Calculated properties

Compound  Space group  Theory  Remark  Formation energy [eV per atom]
Br5 Cl1 Ga2 Rb2  P1, no. 1  LDA  doubtful: it includes the strain energy of another functional's geometry  -1.47
Ge1 O8 Sn3  Immm, no. 71  GAM  doubtful: it includes the strain energy of another functional's geometry  -1.46
Ag1 B1 O4 Si1  I4̄, no. 82  RPA@r²SCAN  -  -2.26
Al6 As5 Sb1  P4̄m2, no. 115  WC  doubtful: it includes the strain energy of another functional's geometry  -0.39
Ag2 Mg1 Si1 Te4  I4̄2m, no. 121  PBEsol  -  -0.22
Ag1 Au2 Na1 Se2  C2/m, no. 12  r²SCAN+D3(BJ)-ATM  -  -0.36
As1 Ba1 H1 Zn1  P3m1, no. 156  RPA@r²SCAN  -  -0.85
Ag2 Al1 In1 S3 Se1  P1, no. 1  PET-OMat-S (machine-learned potential)  -  -0.59
Co1 Ni2 Pd1  R3m, no. 160  PET-OMat-S (machine-learned potential)  -  0.05
K3La3S3Te2Se  Cm  SevenNet-0 (machine-learned potential)  -  -1.77
Ti3Ru  Pm-3n  LDA  -  -0.29
CaPtBN  P4/nmm  HSE06  doubtful: it includes the strain energy of another functional's geometry  -1.06